First-principles data

crystal & case & functional & remark & AR_↑ [fΩ m²] & spin-down resistance-area product [fΩ m²] \\
\hline
Ni at the Σ3(111)[1$\bar{1}$0] coherent twin boundary in fcc Rh & substitutional at Rh site, 1.33 solute atoms/nm² & r2SCAN + Landauer transport & this method missed its lab check on pure metals' clean boundaries; what a magnetic solute adds depends strongly on the functional; the functionals differ on the solute's moment; may not be converged & 0.272 & 0.180 \\
Co at the Σ19 (331)[1$\bar{1}$0] symmetric tilt grain boundary in fcc Cu & substitutional at Cu site, 3.59 solute atoms/nm² & r2SCAN + Landauer transport & this method missed its lab check on pure metals' clean boundaries; the solute hardly binds there; the solute's site lies off the boundary plane; what a magnetic solute adds depends strongly on the functional; may not be converged & 0.514 & 0.976 \\
hcp Ru (21$\bar{3}$1) twin grain boundary with Mn solute atoms & substitutional at Ru site, 3.21 solute atoms/nm² & r2SCAN + Landauer transport & this method missed its lab check on pure metals' clean boundaries; the functionals differ widely on the added resistance; what a magnetic solute adds depends strongly on the functional; may not be converged & 1.61 & 1.85 \\
Co-for-Si substitution at the (101) twin boundary of C54-TiSi$_2$ & solute loading 1.24 atoms nm⁻², a the shortest axis, c the longest & PBEsol + Landauer transport & the same calculation in r2SCAN missed its lab check on pure metals' clean boundaries; what a magnetic solute adds depends strongly on the functional; the functionals differ on the solute's moment; may not be converged & 2.16 & 2.35 \\